Computed values

- Hg2SeTe in No. 122, point defect S(Te), 1 out of 8: HSE calculated gap between filled and empty levels 0.045 eV
- Cd3Zn2S2Te3 in No. 160, (11-20) surface plane, thickness t = 4.3 Å: HSE electron affinity 3.1 eV
- Ni5O8 in No. 166, point defect O(i)^×, calculated in a cell of 26 atoms: HSE net spin moment of the cell 8 μB, largest spin moment on one atom 1.758 μB
- HfNiCuIn in No. 216, point defect Sc(Hf), 1 out of 8: BLYP (remark: doubtful: it includes the strain energy of another functional's geometry) substitution energy -0.5 eV
- A15 Ta3Sn: RPA@r2SCAN energy of formation -0.1 eV/atom
- SrAgBi in No. 216, (110) surface plane, thickness t = 12.5 Å: HSE ionization energy 3.8 eV
- Sc2CuAl in No. 123: SevenNet-l3i5 (machine-learned potential) bulk modulus 87 GPa
- Pd2Te in No. 139: rev-vdW-DF2 (remark: doubtful: it includes the strain energy of another functional's geometry) energy of formation -0.2 eV/atom
- UGeTe in No. 139: r²SCAN (remark: doubtful: it includes the strain energy of another functional's geometry) energy of formation -0.7 eV/atom
- CoPt4Ni3Si4 in No. 6, point defect H(i)^×, calculated in a cell of 24 atoms: r²SCAN density of states within about 0.4 eV of the Fermi level 0.241 states/eV per atom
- InGa2Sn in P4/nmm, (100) surface, 7.4 Å film: r²SCAN surface energy 0.3 J/m2
- CaLa3In8 in No. 160: GGA-PBEsol density of states within about 0.4 eV of the Fermi level 0.610 states/eV per atom
- Y4BiTe3 in No. 139, point defect Bi(Te)^× (site 1 of 2), vs. pure elements, 40 atoms/cell: GGA-PBEsol defect formation energy 0.7 eV
- YCuP in No. 187: PET-OMat-S (machine-learned potential) volume 18 Å³/atom
- TiTaRu2Al4 in No. 99: r²SCAN volume 16 Å³/atom
- MnCo2 in No. 63: PET-OMat-S (machine-learned potential) lowest optical phonon at the zone centre (negative if imaginary) 133.0 cm⁻¹